| compound | method | remark | reaction enthalpy at 298 K [kJ mol⁻¹] | reaction entropy ΔS_r (298 K, 1 bar) [J/(mol K)] |
|---|---|---|---|---|
| gas-phase reaction GeCl3(StBu) → GeCl3(SH) + Me2C=CH2 | PBE0-D3(BJ) | not checked against measurements | 90.8 | 191 |